{"formula": "AgNi3Ti8", "sg": "P4/mmm, #123", "xc": "r²SCAN", "partial DOS of Ti 3d states at EF per eV and Ti atom": 0.59, "partial DOS of Ni 3d states at EF per eV and Ni atom": 0.41, "partial DOS of Ag 4d states at EF per eV and Ag atom": 0.045}
{"formula": "Ta2TiB6", "sg": "P6/mmm, #191", "xc": "r²SCAN", "elastic tensor component C11 [GPa]": 659, "elastic tensor component C12 [GPa]": 115, "elastic tensor component C13 [GPa]": 169, "elastic tensor component C33 [GPa]": 490, "elastic tensor component C44 [GPa]": 254}
{"formula": "La3CuAg3", "sg": "Imm2", "xc": "r²SCAN", "Drude plasma energy ħΩ_p [eV]": 2.93, "r.m.s. Fermi speed [×10⁵ m/s]": 3.34, "figure of merit ρ0λ [×10⁻¹⁶ Ω m²]": 20.5, "minimum plasma frequency [eV]": 2.57, "maximum plasma frequency [eV]": 3.32, "resistivity × MFP along the best axis [×10⁻¹⁶ Ω m²]": 16.7}
{"formula": "TiCaTeO6", "sg": "P-31c, #163", "xc": "r²SCAN", "bulk modulus divided by modulus of rigidity": 2.06, "P-wave velocity VP [km s⁻¹]": 6.39, "vt [km s⁻¹]": 3.47, "Debye-averaged speed of sound [km s⁻¹]": 3.87, "Debye temperature (ΘD) [K]": 493, "minimal lattice thermal conductivity (k_min) [W/m·K]": 1.4}
{"formula": "InPt6Mo", "sg": "P4/mmm, #123", "xc": "r²SCAN", "D(EF) [per eV per atom]": 0.54}
{"formula": "Y2Ni15Ga2", "sg": "R-3m", "xc": "r²SCAN", "Drude plasma energy ħΩ_p [eV]": 3.04, "r.m.s. Fermi speed [×10⁵ m/s]": 2.26, "figure of merit ρ0λ [×10⁻¹⁶ Ω m²]": 15.3, "minimum plasma frequency [eV]": 2.85, "maximum plasma frequency [eV]": 3.39, "resistivity × MFP along the best axis [×10⁻¹⁶ Ω m²]": 12.1}
{"formula": "HgCuSCl", "sg": "Pmma, #51", "xc": "r2SCAN+rVV10", "mean net atomic charge of Cu from Bader analysis [e]": 0.60, "mean net atomic charge of Hg from Bader analysis [e]": 0.61, "mean net atomic charge of S from Bader analysis [e]": -0.55, "mean net atomic charge of Cl from Bader analysis [e]": -0.66}
{"formula": "Ga3InCa", "sg": "Pmn21, #31", "xc": "r²SCAN", "V/N [Å³/atom]": 22.1}